First-principles data

Crystal  Symmetry  System  Functional  Remark  Result
Al3B3N4P2  Cm, monoclinic  -  vdW-DF-C09  -  DOS near EF (about ±0.4 eV) 0.102 states/eV per atom
Ti2CrN3  C2/m, monoclinic  -  PW91  -  DOS near EF (about ±0.4 eV) 0.475 states/eV per atom; spin polarization around the Fermi energy -7.88 %; largest atomic spin magnetic moment 1.655 μ_B
ZrRuCo5Ge6  Cmm2, orthorhombic  +1.5% biaxial strain in the (010) plane  PBE  -  DOS near EF (about ±0.4 eV) 0.801 states/eV per atom
WTe2 (tungsten ditelluride)  Pmn21, orthorhombic  -3.6% biaxial strain in the (001) plane, other dimensions held  rev-vdW-DF2  -  DOS near EF (about ±0.4 eV) 0.270 states/eV per atom; E(ε) − E(0) 42.81 meV atom⁻¹; mean in-plane stress (negative in compression) -7.916 GPa
Zr3Mo3C2N4  P3m1, trigonal  -  MS2  -  DOS near EF (about ±0.4 eV) 0.444 states/eV per atom
TaMo2ReS8  P2/m, monoclinic  at 4.5 GPa  r2SCAN+rVV10  -  DOS near EF (about ±0.4 eV) 0.481 states/eV per atom
NbBi2O6  Pbca, orthorhombic  at 5 GPa  r2SCAN  -  DOS near EF (about ±0.4 eV) 0.380 states/eV per atom
TaMo3As4  P-6m2, hexagonal  -  PBEsol  -  DOS near EF (about ±0.4 eV) 0.443 states/eV per atom
Hf2CrN3  C2/c  -  LDA  -  DOS near EF (about ±0.4 eV) 0.438 states/eV per atom; spin polarization around the Fermi energy -0.55 %; largest atomic spin magnetic moment 1.824 μ_B
CoPtAl2  P2/m, monoclinic  +1.5% shear strain between [100] and [010]  PBEsol  -  DOS near EF (about ±0.4 eV) 0.429 states/eV per atom; E(ε) − E(0) 1.053 meV atom⁻¹; shearing stress (τ) 1.741 GPa
Sb (antimony)  P4/mmm, tetragonal  -  WC  -  DOS near EF (about ±0.4 eV) 0.544 states/eV per atom
ScMnSi  P-62m, hexagonal  spins alternating (0001) planes  PBE  -  DOS near EF (about ±0.4 eV) 0.775 states/eV per atom; largest atomic spin magnetic moment 2.182 μ_B; energy difference ΔE with respect to the ferromagnetically initialised state 89.33 meV per Mn atom
LiNbSO  Pmm2, orthorhombic  -  PBE  -  DOS near EF (about ±0.4 eV) 0.353 states/eV per atom
La2BiSb3  Aem2, orthorhombic  -3% biaxial strain in the (001) plane  LDA  doubtful  DOS near EF (about ±0.4 eV) 0.421 states/eV per atom
cubic SrVO3  -  no spin  PBEsol  -  DOS near EF (about ±0.4 eV) 0.335 states/eV per atom
Zr2Fe3Ge  P63/mmc  +3% uniaxial strain along [0001]  PBE  -  DOS near EF (about ±0.4 eV) 0.629 states/eV per atom; spin polarization around the Fermi energy -4.46 %; largest atomic spin magnetic moment 1.835 μ_B; E(ε) − E(0) 9.344 meV atom⁻¹; uniaxial stress (tension positive) 6.600 GPa
Hf2ZrCN2  C2, monoclinic  C2 order  PBEsol  -  DOS near EF (about ±0.4 eV) 0.250 states/eV per atom; energy relative to the Imm2 ordering 1.235 meV atom⁻¹
Mg2HgIn2Pb  Pm  -2% biaxial strain in the (010) plane  PBEsol  -  DOS near EF (about ±0.4 eV) 0.406 states/eV per atom; mean in-plane stress (negative in compression) -1.417 GPa
ZrCo6Ge6  P6/mmm, hexagonal  -  r2SCAN  -  DOS near EF (about ±0.4 eV) 0.620 states/eV per atom
Ru2CoNiSi8  P4mm  -  r2SCAN  -  DOS near EF (about ±0.4 eV) 0.386 states/eV per atom
MnFe2Pd4Ni5  Pmm2, orthorhombic  -1.2% biaxial strain in the (100) plane  r2SCAN  -  DOS near EF (about ±0.4 eV) 0.551 states/eV per atom; spin polarization around the Fermi energy -50.17 %; largest atomic spin magnetic moment 3.926 μ_B
Co4GeSi3  P21, monoclinic  at 7.5 GPa  r2SCAN  -  DOS near EF (about ±0.4 eV) 0.314 states/eV per atom
ZrMn4Al8  I4/mmm, tetragonal  -  PBE  -  DOS near EF (about ±0.4 eV) 0.680 states/eV per atom
RuCoPt2Si8  P2/m  -  LDA  -  DOS near EF (about ±0.4 eV) 0.272 states/eV per atom
HfNb2N3  P4/mmm, tetragonal  at 6 GPa  r2SCAN  -  DOS near EF (about ±0.4 eV) 0.424 states/eV per atom
Ta3Nb3V2N8  P3m1, trigonal  -3% uniaxial strain along [11-20]  r2SCAN  -  DOS near EF (about ±0.4 eV) 0.094 states/eV per atom; E(ε) − E(0) 17.76 meV atom⁻¹; uniaxial stress (tension positive) -18.81 GPa
HfTa2Nb2C5  P-1, triclinic  P-1 order  r2SCAN+SOC  -  DOS near EF (about ±0.4 eV) 0.293 states/eV per atom
Ta2WC3  C2/m, monoclinic  at 10 GPa  PBEsol  -  DOS near EF (about ±0.4 eV) 0.350 states/eV per atom
Sn2SSe3  P-3m1, trigonal  on the lattice of W2SSe3  PBE  doubtful  DOS near EF (about ±0.4 eV) 0.606 states/eV per atom
Ni2PAsS2  P21, monoclinic  -  r2SCAN  -  DOS near EF (about ±0.4 eV) 0.492 states/eV per atom
Zr5HfCN5  P3m1, trigonal  +1.5% uniaxial strain along [1-100]  PBEsol  -  DOS near EF (about ±0.4 eV) 0.298 states/eV per atom; E(ε) − E(0) 2.909 meV atom⁻¹; uniaxial stress (tension positive) 5.535 GPa
NbW3Se8  Imm2, orthorhombic  +1% biaxial strain in the (010) plane  LDA  doubtful  DOS near EF (about ±0.4 eV) 0.260 states/eV per atom